DFT results

## Sr2YScSe4 (P2/m)
r2SCAN+rVV10 results
single-crystal elastic constant C46: 21.2 GPa

## Pd1 Sr2 Zn3 (Pmm2, orthorhombic)
r²SCAN results
R(450 nm): 64 %
R(550 nm): 64 %
R(633 nm): 61 %
R(650 nm): 61 %

## F1 Gd1 O4 S1 (Pnma, orthorhombic)
r2SCAN shifted to the HSE06 gap results
direct absorption onset at α = 1 μm⁻¹: 8.03 eV
computed absorption threshold measured from the band-gap energy: 0.12 eV
direct absorption onset at α = 10 μm⁻¹: 8.18 eV
optical absorption coefficient for vertical transitions at a wavelength of 589 nm: 0.00 per μm
ideal solar cell efficiency η (thickness L = 0.5 μm, direct absorption): 0.0 %

## Sr3AsN (Imma)
r2SCAN+rVV10 results
hydrostatic bulk modulus: 53.0 GPa

## Cr1 O6 Sn1 Zr1 (P4_2nm, tetragonal)
r2SCAN+U shifted to the HSE06 gap results
ordinary refractive index at 589 nm: 2.51
refractive index n_c at 589 nm: 2.46

## N1 O3 Re1 Sr2 (Cmcm, orthorhombic)
r²SCAN results
⟨V_Bader⟩(Sr): 16.3 Å^3
⟨V_Bader⟩(Re): 10.4 Å^3
⟨V_Bader⟩(O): 14.2 Å^3
⟨V_Bader⟩(N): 11.4 Å^3

## LaMnAl11O19 (P63mc)
HSE06 results
largest magnitude of the magnetisation integrated over one Mn-centred atomic sphere: 3.95 Bohr magnetons

## Br2 Ca1 O1 (Cm, monoclinic)
r²SCAN results
2p orbital population per O atom (occupied states): 4.9
occupied O 2p band center relative to the valence band maximum: -2.94 eV
4p orbital population per Br atom (occupied states): 5.2
occupied Br 4p band center relative to the valence band maximum: -1.82 eV